At the hybrid DFT (HSE06) level, K6Si2OS6 (space group P21/c) shows a calculated minimum direct band gap of 4.33 eV.